DFT results

## V5CuK4O15Cl (P4)
r2SCAN results
effective density of valence states at 300 K: 2.1e+20 per cm³
distance to the next valence band of its spin: 1.33 eV
distance to the valence top of the other spin: 0.50 eV

## EuSbO4 (P21/c)
r2SCAN results
effective density of valence states at 300 K: 4.2e+20 per cm³
distance to the next valence band of its spin: 0.00 eV
distance to the valence top of the other spin: 0.77 eV